{"formula": "SmH2", "sg": "Fm-3m", "case": "(111) surface, 9.4 Å film", "xc": "DFT (PBEsol)", "electron work function [eV]": 3.1}
{"formula": "RhCu3Al6", "sg": "P3m1", "case": "(11-20) surface, 8.3 Å film", "xc": "r2SCAN meta-GGA", "average nearest-neighbour interatomic distance [Å]": 2.451, "film thickness (nucleus to nucleus) [Å]": 6.349, "separation of the closest pair of atoms [Å]": 2.392}
{"formula": "Mg₃CaO₈", "sg": "No. 148", "xc": "DFT (PBEsol)", "calculated energy band gap [eV]": 3.1}
{"formula": "Ni₂YLaGe₄(110) surface", "sg": "No. 38", "case": "t_film = 5.9 Å", "xc": "r2SCAN meta-GGA", "mean density of states in a window of roughly ±0.2 eV centred on E_F [states/eV per atom]": 0.450}
{"formula": "CaF₂ (calcium fluoride)", "sg": "No. 225", "case": "(311) surface plane, t_film = 9.8 Å", "xc": "HSE06 hybrid DFT", "valence band maximum below the vacuum level [eV]": 8.9, "lab value": "CaF2 (Fm-3m): ionisation energy 11.96 eV (printed as work function, Fermi energy plus half the gap)"}
{"formula": "AuLaO₃(100) surface", "sg": "No. 11", "case": "t_film = 3.8 Å", "xc": "HSE06 hybrid DFT", "EA [eV]": 1.7}
{"formula": "L12-ordered PtFe₃", "case": "Mg_Pt center, 1/8 substitution", "xc": "GAM", "mean density of states in a window of roughly ±0.4 eV centred on E_F [states/eV per atom]": 0.978, "spin polarization P close to the Fermi level [%]": -75.56, "total spin magnetic moment of the cell [Bohr magnetons]": 72.79, "largest single-site spin moment (m_max) [Bohr magnetons]": 2.962}
{"formula": "CuPdPtHf", "sg": "No. 119", "xc": "r2SCAN meta-GGA", "V/N [Å³ per atom]": 15}